Computed values

With r²SCAN+rVV10, we obtain for melt-quenched amorphous SiTe4 (remark: a learned potential made the glass) a mean Born charge (Si) of 1.92 e and a mean Born charge (Te) of -0.48 e.
With r²SCAN+rVV10, we obtain for amorphous Zn50Ge25W20Al5 oxide (remark: a learned potential made the glass) a mean Born charge (Al) of 3.09 e, a mean Born charge (Ge) of 3.39 e, a mean Born charge (O) of -1.83 e, a mean Born charge (W) of 4.81 e and a mean Born charge (Zn) of 2.24 e.
With r²SCAN+rVV10, we obtain for melt-quenched amorphous Ta-La-O (cation ratio Ta:La = 73:27) (remark: a learned potential made the glass) a mean Born charge (La) of 4.43 e, a mean Born charge (O) of -2.41 e and a mean Born charge (Ta) of 5.71 e.
With r²SCAN+rVV10, we obtain for melt-quenched amorphous Se-Si (22 at.% Si, balance Se) (remark: a learned potential made the glass) a mean Born charge (Se) of -0.63 e and a mean Born charge (Si) of 2.23 e.
Calculations on melt-quenched amorphous Te-Si-Sb (21 at.% Si and 13 at.% Sb, balance Te) with r²SCAN+rVV10 (remark: a learned potential made the glass) yield a mean Born charge (Sb) of 2.68 e, a mean Born charge (Si) of 1.90 e and a mean Born charge (Te) of -1.17 e.
With r²SCAN+rVV10, we obtain for melt-quenched amorphous ITO (In:Sn = 73:27) (remark: a learned potential made the glass) a mean Born charge (In) of 3.31 e, a mean Born charge (O) of -2.13 e and a mean Born charge (Sn) of 4.00 e.
Calculations on melt-quenched amorphous ITZO (Sn:In:Zn = 67:24:9) with r²SCAN+rVV10 (remark: a learned potential made the glass) yield a mean Born charge (In) of 3.38 e, a mean Born charge (O) of -2.10 e, a mean Born charge (Sn) of 4.10 e and a mean Born charge (Zn) of 2.24 e.
With r²SCAN+rVV10, we obtain for melt-quenched amorphous Sn-In-Mg-O (cation ratio Sn:In:Mg = 49:34:17) (remark: a learned potential made the glass) a mean Born charge (In) of 3.29 e, a mean Born charge (Mg) of 2.13 e, a mean Born charge (O) of -2.06 e and a mean Born charge (Sn) of 3.96 e.
With r²SCAN+rVV10, we obtain for melt-quenched amorphous Hf-Nb-Al-La-O (cation ratio Hf:Nb:Al:La = 52:23:14:11) (remark: a learned potential made the glass) a mean Born charge (Al) of 3.13 e, a mean Born charge (Hf) of 4.98 e, a mean Born charge (La) of 4.38 e, a mean Born charge (Nb) of 5.67 e and a mean Born charge (O) of -2.42 e.
With r²SCAN+rVV10, we obtain for melt-quenched amorphous Ta-Bi-O (cation ratio Ta:Bi = 59:41) (remark: a learned potential made the glass) a mean Born charge (Bi) of 4.41 e, a mean Born charge (O) of -2.58 e and a mean Born charge (Ta) of 6.09 e.
Calculations on melt-quenched amorphous Al-Nb-O (cation ratio Al:Nb = 50:50) with r²SCAN+rVV10 (remark: a learned potential made the glass) yield a mean Born charge (Al) of 3.16 e, a mean Born charge (Nb) of 5.42 e and a mean Born charge (O) of -2.14 e.
Calculations on melt-quenched amorphous Si26.4Al13O37.6N23.1 with r²SCAN+rVV10 (remark: a learned potential made the glass) yield a mean Born charge (Al) of 2.76 e, a mean Born charge (N) of -2.18 e, a mean Born charge (O) of -1.86 e and a mean Born charge (Si) of 3.20 e.
With r²SCAN+rVV10, we obtain for amorphous As38In12Te50 (remark: a learned potential made the glass) a mean Born charge (As) of 0.70 e, a mean Born charge (In) of 3.03 e and a mean Born charge (Te) of -1.23 e.
Calculations on melt-quenched amorphous Nb-La-O (cation ratio Nb:La = 53:47) with r²SCAN+rVV10 (remark: a learned potential made the glass) yield a mean Born charge (La) of 4.40 e, a mean Born charge (Nb) of 5.41 e and a mean Born charge (O) of -2.43 e.
Calculations on melt-quenched amorphous Si18.6Al10.2Ba10.2Sr5.3O31.2N24.5 with r²SCAN+rVV10 (remark: a learned potential made the glass) yield a mean Born charge (Al) of 2.53 e, a mean Born charge (Ba) of 2.66 e, a mean Born charge (N) of -2.34 e, a mean Born charge (O) of -2.04 e, a mean Born charge (Si) of 2.94 e and a mean Born charge (Sr) of 2.46 e.
With r²SCAN+rVV10, we obtain for melt-quenched amorphous Sn-Zn-W-O (cation ratio Sn:Zn:W = 52:32:16) (remark: a learned potential made the glass) a mean Born charge (O) of -2.02 e, a mean Born charge (Sn) of 4.11 e, a mean Born charge (W) of 5.22 e and a mean Born charge (Zn) of 2.28 e.
Calculations on melt-quenched amorphous Ta-Pb-O (cation ratio Ta:Pb = 90:10) with r²SCAN+rVV10 (remark: a learned potential made the glass) yield a mean Born charge (O) of -2.52 e, a mean Born charge (Pb) of 3.25 e and a mean Born charge (Ta) of 6.23 e.
Calculations on amorphous Nb76Ti24 oxide with r²SCAN+rVV10 (remark: a learned potential made the glass) yield a mean Born charge (Nb) of 6.33 e, a mean Born charge (O) of -2.57 e and a mean Born charge (Ti) of 5.40 e.
Calculations on melt-quenched amorphous Si2Se3 with r²SCAN+rVV10 (remark: a learned potential made the glass) yield a mean Born charge (Se) of -1.18 e and a mean Born charge (Si) of 1.77 e.
With r²SCAN+rVV10, we obtain for amorphous As30Sb15Ga5Se50 (remark: a learned potential made the glass) a mean Born charge (As) of 0.96 e, a mean Born charge (Ga) of 2.55 e, a mean Born charge (Sb) of 2.79 e and a mean Born charge (Se) of -1.64 e.
With r²SCAN+rVV10, we obtain for melt-quenched amorphous In-Hf-O (cation ratio In:Hf = 80:20) (remark: a learned potential made the glass) a mean Born charge (Hf) of 4.86 e, a mean Born charge (In) of 3.29 e and a mean Born charge (O) of -2.25 e.
Calculations on melt-quenched amorphous Si41.8O7.6N50.7 with r²SCAN+rVV10 (remark: a learned potential made the glass) yield a mean Born charge (N) of -2.41 e, a mean Born charge (O) of -2.05 e and a mean Born charge (Si) of 3.29 e.
Calculations on melt-quenched amorphous B-Mg-Si-Ca-O (cation ratio B:Mg:Si:Ca = 51:26:13:10) with r²SCAN+rVV10 (remark: a learned potential made the glass) yield a mean Born charge (B) of 2.14 e, a mean Born charge (Ca) of 2.37 e, a mean Born charge (Mg) of 2.04 e, a mean Born charge (O) of -1.64 e and a mean Born charge (Si) of 3.15 e.
Calculations on amorphous Ge25As14Se55Te6 with r²SCAN+rVV10 (remark: a learned potential made the glass) yield a mean Born charge (As) of 1.25 e, a mean Born charge (Ge) of 2.39 e, a mean Born charge (Se) of -1.35 e and a mean Born charge (Te) of -0.45 e.
Calculations on melt-quenched amorphous Hf-Zr-La-O (cation ratio Hf:Zr:La = 39:36:25) with r²SCAN+rVV10 (remark: a learned potential made the glass) yield a mean Born charge (Hf) of 4.98 e, a mean Born charge (La) of 4.26 e, a mean Born charge (O) of -2.57 e and a mean Born charge (Zr) of 5.02 e.
With r²SCAN+rVV10, we obtain for melt-quenched amorphous Zr-Ti-Hf-Al-O (cation ratio Zr:Ti:Hf:Al = 33:30:23:14) (remark: a learned potential made the glass) a mean Born charge (Al) of 3.11 e, a mean Born charge (Hf) of 5.09 e, a mean Born charge (O) of -2.47 e, a mean Born charge (Ti) of 4.74 e and a mean Born charge (Zr) of 5.23 e.
With r²SCAN+rVV10, we obtain for melt-quenched amorphous Hf18.4Zr16.3O56.8N8.5 (remark: a learned potential made the glass) a mean Born charge (Hf) of 4.98 e, a mean Born charge (N) of -3.23 e, a mean Born charge (O) of -2.62 e and a mean Born charge (Zr) of 5.11 e.
With r²SCAN+rVV10, we obtain for melt-quenched amorphous Hf-Zr-Y-O (cation ratio Hf:Zr:Y = 44:38:18) (remark: a learned potential made the glass) a mean Born charge (Hf) of 5.00 e, a mean Born charge (O) of -2.53 e, a mean Born charge (Y) of 3.96 e and a mean Born charge (Zr) of 5.05 e.
Calculations on melt-quenched amorphous (Hf0.55Si0.45)O2 with r²SCAN+rVV10 (remark: a learned potential made the glass) yield a mean Born charge (Hf) of 4.64 e, a mean Born charge (O) of -2.06 e and a mean Born charge (Si) of 3.45 e.
Calculations on melt-quenched amorphous Te-Ge-Se (40 at.% Ge and 18 at.% Se, balance Te) with r²SCAN+rVV10 (remark: a learned potential made the glass) yield a mean Born charge (Ge) of 2.23 e, a mean Born charge (Se) of -1.95 e and a mean Born charge (Te) of -1.20 e.
With r²SCAN+rVV10, we obtain for melt-quenched amorphous Te-Ge-As (36 at.% Ge and 18 at.% As, balance Te) (remark: a learned potential made the glass) a mean Born charge (As) of -0.03 e, a mean Born charge (Ge) of 1.93 e and a mean Born charge (Te) of -1.51 e.
With r²SCAN+rVV10, we obtain for melt-quenched amorphous Hf-Nb-Ti-La-O (cation ratio Hf:Nb:Ti:La = 30:27:23:20) (remark: a learned potential made the glass) a mean Born charge (Hf) of 5.15 e, a mean Born charge (La) of 4.44 e, a mean Born charge (Nb) of 5.69 e, a mean Born charge (O) of -2.47 e and a mean Born charge (Ti) of 4.60 e.